A Ga atom (neighbours O at 1.82, 1.85 and 1.87 Å; H at 1.60 Å; nearest metal Zn at 2.88 Å; 1.6 Å from the defect) at an O vacancy holding two H (charge +2; as one H on metal and a hydroxyl; the missing O was bonded to 1 In and 2 Ga; nearest metals Ga at 1.7 Å, In at 2.2 Å, Ga at 2.5 Å, Zn at 3.0 Å and Ga at 3.5 Å) in amorphous InGaZnO4 of low density (5.53 g/cm³) was studied in r²SCAN (remark: such values missed their lab check; a learned potential made the glass), where its ⁷¹Ga quadrupole coupling constant (C_Q) equals 13.8 MHz and its electric-field-gradient (EFG) asymmetry η equals 0.69.